{"formula": "Ca2Ag2In", "sg": "C2/c", "xc": "r2SCAN", "C11 [GPa]": 73.9, "C12 [GPa]": 34.0, "C13 [GPa]": 40.0, "C22 [GPa]": 66.5, "C23 [GPa]": 37.1, "C33 [GPa]": 69.7}
{"formula": "CdBeO2", "sg": "I-42d", "xc": "r2SCAN", "linear pressure coefficient of Eg [meV/GPa]": 21.7, "calculated slope of Eg versus the natural logarithm of volume [eV]": -3.16, "calculated volume deformation potential of the minimum direct band gap [eV]": -2.58, "bulk modulus [GPa]": 145}
{"formula": "SrPdZn4", "sg": "Pmma", "xc": "r2SCAN", "avg. Bader charge (Sr) [e]": 1.35, "avg. Bader charge (Pd) [e]": -0.94, "avg. Bader charge (Zn) [e]": -0.10}
{"formula": "ScHfRuAl", "sg": "P4mm", "xc": "r2SCAN", "principal component of the electric field gradient at the scandium site [×10²¹ V/m²]": -0.06, "EFG asymmetry (Sc)": 0.00, "magnitude of CQ(Sc) [MHz]": 0.325, "highest NQR transition frequency for Sc [MHz]": 0.070, "principal component of the electric field gradient at the hafnium site [×10²¹ V/m²]": 5.33, "EFG asymmetry (Hf)": 0.00}
{"formula": "Rb4Ce3ThS8", "sg": "R-3m", "xc": "r²SCAN+rVV10", "mean Rb Bader volume [Å3]": 28.0, "mean Ce Bader volume [Å3]": 21.2, "mean Th Bader volume [Å3]": 21.8, "mean S Bader volume [Å3]": 34.0}
{"formula": "Eu2Be2SiO7", "sg": "P-421m", "xc": "r2SCAN", "number of electrons in occupied 5d states per Eu atom": 1.1, "VBM-referenced center of mass of the occupied Eu 5d partial DOS [eV]": -2.95, "number of electrons in occupied 4f states per Eu atom": 6.2, "VBM-referenced center of mass of the occupied Eu 4f partial DOS [eV]": -1.06, "number of electrons in occupied 3p states per Si atom": 0.9, "VBM-referenced center of mass of the occupied Si 3p partial DOS [eV]": -4.97}
{"formula": "Cu2Au3Al2", "sg": "Immm", "xc": "r2SCAN", "interband ε2 at 0.5 eV": 50, "interband ε2 at 0.75 eV": 38, "interband ε2 at 1 eV": 29, "interband ε2 at 1.25 eV": 24, "interband ε2 at 1.5 eV": 19, "interband ε2 at 2 eV": 20}
{"formula": "Bi2Cu2HfO4S2", "sg": "I4/mmm", "xc": "r2SCAN", "electron density-of-states effective mass [m0]": 0.31, "300 K effective density of conduction-band states NC [cm^-3]": 4.3e+18, "spacing of the two lowest CBs [eV]": 0.82, "mh [m0]": 1.0, "hole density-of-states effective mass [m0]": 3.0, "effective density of states in the valence band at 300 K [cm^-3]": 1.3e+20}
{"formula": "SrAu10Zn2", "sg": "Fmmm", "xc": "r2SCAN", "D(EF) [per eV per atom]": 0.27}
{"formula": "HgGa2Te3Se", "sg": "P1", "xc": "r²SCAN+rVV10", "E_f [eV/atom]": -0.40}
{"formula": "La2US5", "sg": "Pnma", "xc": "r2SCAN", "shortest U–S bond length [Å]": 2.69, "shortest La–S bond length [Å]": 2.97}
{"formula": "ZrSi2", "sg": "Cmmm", "xc": "r2SCAN", "worst-axis resistivity scaling figure of merit ρ0 × λ [×10⁻¹⁶ Ω m²]": 33.7}
{"formula": "C12H12N8NiO", "sg": "P-1", "xc": "r²SCAN+rVV10", "shortest O–H bond length [Å]": 0.98, "shortest C–H bond length [Å]": 1.07, "shortest C–N bond length [Å]": 1.16, "shortest N–N bond length [Å]": 1.35, "shortest Ni–C bond length [Å]": 1.83, "shortest Ni–N bond length [Å]": 2.05}
{"formula": "Ba3PbF8", "sg": "I4/mmm", "xc": "r²SCAN shifted to the HSE06 gap", "energy at which direct absorption first reaches 1 per micrometre [eV]": 7.16, "calculated blueshift of the absorption onset from the bandgap [eV]": 0.25, "energy at which direct absorption first reaches 10 per micrometre [eV]": 7.19, "589 nm absorption coefficient due to k-conserving transitions [per μm]": 0.00, "ideal solar cell efficiency η (thickness L = 0.5 μm, direct absorption) [%]": 0.0}
{"formula": "Ni3Sb2S2", "sg": "C2/m", "xc": "r2SCAN", "mean Ni Bader volume [Å3]": 11.7, "mean Sb Bader volume [Å3]": 22.8, "mean S Bader volume [Å3]": 20.3}
{"formula": "CdInBr2F", "sg": "P21/m", "xc": "r²SCAN+rVV10", "hole density-of-states effective mass [m0]": 2.8, "effective density of states in the valence band at 300 K [cm^-3]": 1.2e+20, "energy separation ΔE to the next valence band [eV]": 0.00}